First-principles data

BaTiO$_3$ in the perovskite structure with 1 H_i and 1 Ti-site In per 8 f.u., stress-free P1 cell, most stable ordering found, pseudocubic frame with a ≤ b ≤ c by PBEsol on r2SCAN+rVV10 geometries (remark: not checked against measurements) → average a-axis dynamical effective charge of barium 2.79 e, avg. Ba Born effective charge (BEC, bb component) 2.82 e, average dynamical effective charge of barium in the c direction 2.79 e, average a-axis dynamical effective charge of titanium 6.08 e, avg. Ti Born effective charge (BEC, bb component) 5.70 e, average dynamical effective charge of titanium in the c direction 5.43 e
Mg-substituted rocksalt BaO (1 Mg_Ba per 16-f.u. cell), fully optimized at 0 GPa, space group R3m, pseudocubic axes chosen so that a ≤ b ≤ c by PBEsol on r2SCAN+rVV10 geometries (remark: not checked against measurements) → average a-axis dynamical effective charge of barium 2.72 e, avg. Ba Born effective charge (BEC, bb component) 2.72 e, average dynamical effective charge of barium in the c direction 2.72 e, average a-axis dynamical effective charge of magnesium 1.89 e, avg. Mg Born effective charge (BEC, bb component) 1.89 e, average dynamical effective charge of magnesium in the c direction 1.89 e